| crystal | case | theory | remark | activation energy for molecular desorption from the Arrhenius equation at 250 °C [eV] | decadic logarithm of the molecular desorption rate constant in s⁻¹ at 150 °C | decadic logarithm of the molecular desorption rate constant in s⁻¹ at 250 °C | decadic logarithm of the molecular desorption rate constant in s⁻¹ at 350 °C | decadic logarithm of the molecular desorption rate constant in s⁻¹ at 450 °C |
|---|---|---|---|---|---|---|---|---|
| SiOCH model surface of methylated a-SiO2 (2.8 Si-CH3/nm², 1.4 OH/nm²) | (dimethylamino)dimethyl(octyl)silane adsorbed, 2.90 nm² supercell | transition-state theory on HSE06-D3(BJ)//r²SCAN+rVV10 | not checked against measurements; one patch of a glass that a learned potential made; the slab may have a lower form | 1.11 | 7.7 | 10.2 | 11.9 | 13.2 |